DFT results

Task: estimate the WC result for a two-dimensional crystal of PbCl2 (lead dichloride) (under an in-plane biaxial strain of +1.5%).
Answer: lowest optical phonon at the zone centre (negative if imaginary) 82.74 cm⁻¹

Q: What does DFT-PBEsol give for WZ gallium monoarsenide (in the AlAs lattice)?
A: The lowest optical phonon at the zone centre (negative if imaginary) is 54.12 cm⁻¹.